Compound  Space group  Theory  Heat of formation [eV/atom]
SbAlO3  No. 221  RPA@r2SCAN  -2.03